Calculated properties

Cl at the symmetric tilt GB in hcp Ru with boundary plane (10-13) and tilt axis [1-210] (solute coverage 1.5 atoms/nm²) was studied in RPBE (remark: the same calculation in r2SCAN missed its lab check), where its segregation energy from its most stable site in bulk Ru (negative if bound) (most stable site) equals -1.25 eV.
the gas-phase ligand exchange MnCp2 + Al(CH3)3 → Mn(CH3)Cp + Al(CH3)2Cp was studied in collision-limit rate theory on PBE0-D3(BJ)//ωB97X-D3(BJ) (remark: not checked against measurements; no saddle was found, and the real rate may be far lower; a ground state's spin is unsure), where its log10 of an upper bound on the rate constant in cm³ molecule⁻¹ s⁻¹ (100 °C, high-pressure limit) equals -16.2, its log10 of an upper bound on the rate constant in cm³ molecule⁻¹ s⁻¹ (200 °C, high-pressure limit) equals -14.7, its log10 of an upper bound on the rate constant in cm³ molecule⁻¹ s⁻¹ (300 °C, high-pressure limit) equals -13.6 and its log10 of an upper bound on the rate constant in cm³ molecule⁻¹ s⁻¹ (400 °C, high-pressure limit) equals -12.9.
Within r2SCAN+rVV10 on rescaled r2SCAN geometries, interstitial O (O_i) diffusion in MoSi2 (I4/mmm, #139) (remark: not checked against measurements) is found to have a migration barrier for diffusion within the (001) plane (without zero-point energy) of 0.91 eV and a migration barrier for diffusion within the (001) plane (with zero-point energy from r2SCAN) of 0.86 eV.
The recoil ejection of GaH from the surface of GaN(0001), with H on three in four of the top Ga atoms (kick along the outward normal to the group GaH as a whole, which has 3 Ga-N bonds to the surface and whose Ga lies 1.55 Å below the highest atom, 1.05 nm² cell at 0 K, one trajectory after a recoil of 9.915 eV) was studied in r2SCAN molecular dynamics, where its magnetic moment within the GaH's atomic spheres (at 10.3 fs) equals 0.00 μB, its magnetic moment within the GaH's atomic spheres (at 22.3 fs) equals 0.00 μB, its magnetic moment within the GaH's atomic spheres (at 35.8 fs) equals 0.00 μB, its magnetic moment within the GaH's atomic spheres (at 58.3 fs) equals 0.40 μB and its magnetic moment within the GaH's atomic spheres (at 97.3 fs) equals 0.30 μB.
Within RPBE, tungsten on the Sc sublattice at the Σ5 (310)[001] symmetric tilt grain boundary in L1₂-ordered Al3Sc (solute coverage 0.95 atoms/nm²) (remark: not checked against measurements) is found to have a segregation energy from the same sort of site in bulk Al3Sc (negative if bound) (most stable site) of -0.71 eV.
CH3 adsorbed on the Rh(111) surface precovered with 11.9 × 10^14 O atoms/cm² (lateral cell area: 1.01 nm²) was studied in RPBE//rev-vdW-DF2 (remark: the same calculation in rev-vdW-DF2 missed its lab check on clean surfaces), where its adsorption energy (negative if bound) equals -1.26 eV and its change in adsorption energy from the clean surface (positive if weaker) equals 0.15 eV.
the formation of CH4* and Al* from Al(CH3)* and H* on Pt(111) was studied in optB88-vdW//rev-vdW-DF2 (remark: this method puts whole depositions too far uphill), where its reaction energy (each species adsorbed separately) equals 0.61 eV.
Within DFT-HSE06, Rh on Ga's site in zinc-blende GaSb (F-43m) (with the pure elements as reservoirs) (remark: an unsure finite-size correction; a hybrid suits this metal reservoir poorly; not checked against measurements) is found to have a formation energy with Fermi level at valence band top (charge -1) of 1.58 eV.
The reaction Si-O + NH3 → Si-NH2 + H-O of one molecule with one Si-O bond in non-crystalline La2Si2O7 (local environment of one typical 1.71 Å bond: 4 O around the attacked Si, 2 Si and 1 La around the leaving O, whose remaining bonds make 88° and 127° with that bond) was studied in rev-vdW-DF2 on r2SCAN+rVV10 geometries (remark: barely checked against measurements; a learned potential made the glass; other bonds change too; probably about 0.2 eV too low, to judge by coupled cluster on molecules; the search is unsure in glasses with a metal; the highest of 2 saddles; includes the molecule's move from another atom, where it may react more easily; a higher saddle may lie on the way), where its activation barrier (from the molecule's lowest state beside the bond) equals 1.40 eV.
Within transition-state theory on RPBE//r2SCAN+rVV10, the reaction O-Ge(OEt)3* + NH3 → O-Ge(NH2)(OEt)2* + EtOH (co-reactant's ligand exchange; following O-H* + Ge(OEt)4 → O-Ge(OEt)3* + EtOH; the grafted Ge is bonded to one O of the surface) on α-cristobalite SiO2(101) surface with 4.9 single silanol groups/nm² (lateral cell size 1.63 nm²) (remark: r2SCAN+rVV10 missed its lab check on barriers; a higher saddle may lie on the way) is found to have a log10 of the rate constant of crossing the barrier in s⁻¹ (from the adsorbed state, 300 °C) of 2.8 and a log10 of the rate constant of crossing the barrier in s⁻¹ (from the adsorbed state, 400 °C) of 4.0.
Within r2SCAN+rVV10, I adsorbed on clean TiN(100), coverage 11.2 nm⁻² (A = 0.71 nm² per surface cell) (remark: a rebuilt layer, which a real surface needn't reach) is found to have a work function of 5.67 eV and a change in work function from the unmodified surface of 2.87 eV.
diffusion of the interstitial C along the coincidence interface of NiAl(110) with N-terminated wurtzite AlN(000-1) (commensurate 8:11 interface supercell, rotated 12.4°, AlN strained 3.7%/-2.7%) was studied in DFT-r2SCAN (remark: this method missed its lab check; an idealized interface; some host atoms leave their sites in the lowest form), where its migration barrier (along [001]) equals 1.83 eV, its migration barrier (along [1-10]) equals 1.31 eV, its migration barrier in the easiest direction minus the bulk's equals 0.88 eV and its migration barrier in the easiest direction minus the bulk's, plus the segregation energy equals -1.06 eV.
A Zn–vacancy defect pair (Zn_Ga–V_O) in GaInO4Zn (P2/m, #10) (Ga and Zn ordered in rows, charge 0, spin 1/2, on the O site with 2 Ga and 2 Zn at a mean 1.99 Å, about Cs symmetry, nucleus: O with 2 Ga at 1.87 to 1.95 Å and 2 Zn at 2.05 to 2.21 Å, 2.21 Å from the atom with the most spin, mean of 2 alike) was studied in DFT-HSE06 (remark: this charge is never the stable one), where its principal ¹⁷O hyperfine value (smallest in size) equals -51.8 MHz, its principal ¹⁷O hyperfine value (middle in size) equals -52.2 MHz, its principal ¹⁷O hyperfine value (largest in size) equals -68.0 MHz and its core-polarization part of the isotropic ¹⁷O hyperfine coupling equals 3.16 MHz.
One impact of a neutral 25 eV Ar atom on initially bare W(110), after adding 14.2 F per nm² (incident along the normal, aimed at a point 0.1 Å from the highest W atom, on a line that passes 1.27 Å from F 1.6 Å above the top and 1.48 Å from F 1.6 Å above the top, slab at 0 K) was studied in r2SCAN molecular dynamics (remark: not checked against measurements; one trajectory, not a mean), where its exit angle of the reflected Ar (from the normal) equals 22 degrees and its scattering angle of the reflected Ar (from its incident direction) equals 158 degrees.
the aqueous conversion of [Y(C2H4NO2)2(H2O)4]⁺ (dodecahedral, singlet, ligand bound by 2 amine N and 2 carboxyl O) to [Y(C2H4NO2)2(H2O)5]⁺ (capped square antiprismatic, singlet, ligand bound by 2 amine N and 2 carboxyl O) (balanced by liquid water; ligand, in any protonation state: glycinate) was studied in PBE0-D3(BJ)/SMD//B3LYP-D4 with no outer waters (remark: not checked against measurements), where its standard Gibbs energy change at 25 °C equals 25.6 kJ/mol.
Within DFT-HSE06, As on Si's site next to Se on Si's site in diamond cubic Si (Fd-3m) (charge 0, spin 1/2, about C3v symmetry, nucleus: As with 3 Si at 2.38 Å, part of the defect, 4.05 Å from the atom with the most spin) (remark: probably depends on the cell's size; rough, as it's sensitive to the k-mesh; the isotropic part lacks core polarization; in a test radical the isotropic part was over 25% off the all-electron value) is found to have an isotropic ⁷⁵As hyperfine coupling a of 69.6 MHz and an axial ⁷⁵As hyperfine coupling b (A∥ = a + 2b) of 0.60 MHz.
Within HSE06-D3//r2SCAN+rVV10, MoCl5 adsorbed on fluorinated β-Ga2O3(010), with 2.9 terminal F and 8.7 bridging F per nm² (coverage 0.73 per nm², reacted: split into MoFCl4 (with F from the surface, on F and Ga) and Cl (on Ga), 1 Mo-Cl bond opened) (remark: not checked against measurements; the surface is metastable, as it has a lower form; other products may be lower) is found to have a reactive adsorption energy from the gas (negative if exothermic) of -2.07 eV.
Within optB88-vdW//rev-vdW-DF2, CH2CCHCCH adsorbed on the Al-terminated NiAl(100) surface (remark: the same calculation in rev-vdW-DF2 missed its lab check) is found to have an adsorption energy (negative if bound) of -4.56 eV and a formation energy (against CH4(g) and H2(g)) of 4.68 eV.
Within DFT-r2SCAN, C on O's site next to La on Zr's site in HfZrO4 (Pc) (polar orthorhombic phase, Hf and Zr in alternate (001) planes, charge -1, on the O site with 2 Hf at 2.13 to 2.25 Å and 2 Zr at 2.13 to 2.26 Å, atom: O with 1 Hf at 2.02 Å, 1 Zr at 2.06 Å and 1 La at 2.29 Å, 2.3 Å from the defect) is found to have a Bader charge of O (ground state) of -1.30 e and a change in the Bader charge of O (from the perfect crystal) of 0.02 e.
the reaction MoO2Br2* → MoOBr2* + O* on Mo(110) precovered with 14.3 Al per nm² (1.12 nm² cell) was studied in RPBE//rev-vdW-DF2 (remark: an adsorbed state may be short-lived; it may split as it lands; the barrier may be far too high, as the top wasn't joined to the reactant; no saddle, as the path falls straight to the products), where its energy of the proposed path's top above the adsorbed reactant equals 0.37 eV.
interstitial C in an amorphous HfO2/amorphous SiO2 stack between TiN(001) electrodes with 1.7 extra O per nm² (in the electrode's outer plane at interface 1 (with the amorphous HfO2), 8.6×10¹³ per cm²) was studied in LAK (remark: one site in one model; includes a wider rearrangement of the stack; only its sign was checked against measurements), where its shift of the electron barrier (positive if the effective work function rises) equals -0.01 eV.
the reaction Ti(N(CH3)2)2Cl2* → Ti(CH3NCH2)(N(CH3)2)Cl2* + H* on Al-terminated Al3Ti(110) precovered with 5.0 C2H5 per nm² (lateral cell area: 1.4 nm²) was studied in harmonic transition-state theory on RPBE//rev-vdW-DF2 (remark: the barrier may be too high, as the path starts above the reactants' lowest state; the program warned about an electronic state; the layer rearranges into a higher form than its reference, and a lower one may exist; may be too fast, as any rise to the separated fragments isn't counted), where its log10 of the reaction probability per collision from the gas (300 °C, if the layer doesn't block it) equals -30.3.
the gas-phase dissociative electron attachment e⁻ + Fe(CO)4(PMe3) → Fe(CO)4⁻ + PMe3 was studied in B2GP-PLYP-D3(BJ)//ωB97X-D3(BJ) (remark: not checked against measurements; the double hybrid and the other functionals disagree; spin-contaminated), where its thermochemical threshold energy at 0 K equals 2.07 eV.
O at an interstitial site in amorphous In-Ga-Zn oxide (In:Ga:Zn = 3:1:1 at. ratio) (site whose q = 0 relaxed structure is a peroxide, cation distances 2.23 Å (In) and 2.26 Å (In) for one O, 2.08 Å (In) and 2.14 Å (Ga) for the other) was studied in HISS (remark: a learned potential made the glass; not checked against measurements, and a related check on crystals missed; a single hole may be bound too weakly; one site in one model; includes a lasting rearrangement of the glass), where its transition level below conduction band (0/-1) equals 0.17 eV, its transition level below conduction band (-1/-2) equals 1.47 eV and its transition level above valence band (-1/-2) equals 1.83 eV.
Within DFT-HSE06, a regular Si-Si bond with an added F atom near the SiO2/Si0.75Ge0.25(001) interface, Si0.75Ge0.25 strained to Si (in the Si0.75Ge0.25, 1.5 Å away from interface 1) (remark: one site in one model; the passivant doesn't stay bonded at the defect; the defect moves or rebonds away from this site; its depth differs with its charge) is found to have a net spin moment (charge state -1) of 0.00 μB, a length of the F atom's shortest bond, to Si (charge state -1) of 1.605 Å and an intrinsic atomic orbital (IAO) charge of the F atom (charge state -1) of -0.54 e.
Within r2SCAN+rVV10//rev-vdW-DF2, Si2Cl6* → 2 SiCl3* on Cl-precovered, Si-terminated TaSi2(10-12) (7.9 Cl nm⁻²) (lateral cell area: 1.53 nm²) (remark: the same calculation in rev-vdW-DF2 missed its lab check on clean surfaces' barriers; the barrier may be too high, as the path starts above the reactants' lowest state; the surface itself rearranges; counts from the reactant's rearranged layer; the top may be too high, as its layer is in a higher form than the reactant's; may include a further rebuilding of the surface; DFT didn't follow the whole path) is found to have an energy of the transition state relative to the gas-phase reactant of 2.55 eV and an energy of the transition state less that on the clean surface, both relative to the gas of 2.18 eV.
gaseous SnF4(AsH3) (name: (arsine)tetrafluorotin) was studied in binary-encounter-Bethe (BEB) theory on G0W0 levels//ωB97X-D3(BJ) (remark: this method missed its lab check), where its peak total electron-impact ionization cross section equals 12.1 Å².
Within optB88-vdW//rev-vdW-DF2, scission of a ring bond in cyclo[CCCHCHCHCH]*, yielding CCHCHCHCHC*, on Ir(100) (remark: the same calculation in rev-vdW-DF2 missed its lab check) is found to have an activation barrier from the adsorbed reactant of 1.75 eV.
Within r2SCAN+rVV10, the reaction Ca-O + H2 → Ca-H + H-O of one molecule with one Ca-O bond in non-crystalline CaMgSi2O6 (at one 2.24 Å bond picked for a low transition state, with the attacked Ca bonded to 5 O, and the leaving O to 1 Si, 1 Mg and 1 Ca at angles of 99° and 107° to the bond, with the molecule beside it, before it reacts) (remark: a learned potential made the glass; other bonds change too) is found to have a distance from the attacked Ca to the leaving O of 2.27 Å, a distance from the attacked Ca to the molecule's attacking H of 5.88 Å, a distance from the molecule's attacking H to the transferred H of 0.76 Å and a distance from the leaving O to the transferred H of 3.69 Å.
Within r2SCAN on r2SCAN+rVV10 geometries, a C atom (in C5H5Ru; bonded to H, 2 C and Ru; one of 5 alike) of the adsorbed product of the step O-H* + RuCp2 → O-Ru(C5H5)* + CpH on hydroxylated (0001) surface of α-Al2O3 with a bridging OH density of 15.3 nm⁻² (coverage = 0.73/nm2) (remark: the product may have lower forms) is found to have a range of the initial-state C 1s shifts over the like atoms (highest less lowest) of 0.25 eV.
Bi on S's site in Ge4SeS3 (P-1) (an ordered alloy, on the 2i site with 3 Ge neighbours at a mean 2.43 Å) was studied in DFT-HSE06 (remark: not checked against measurements), where its highest stable charge equals 1 e and its lowest stable charge equals -1 e.
Within r2SCAN on r2SCAN+rVV10 geometries, a Br atom (bonded to 2 Zr of the surface) of reacted Br2 (split into Br (on Zr) and Br (on O and Zr)) on clean (-111) face of ZrO2 in the monoclinic phase (coverage = 0.75/nm2) (remark: other products may be lower) is found to have a Bader charge of Br (ground state) of -0.65 e, a Bader charge of Br (with the core hole, counting its charge) of 0.04 e and an adsorbate's gain of Bader electrons with the core hole (which overstates the charge transfer) of 0.31.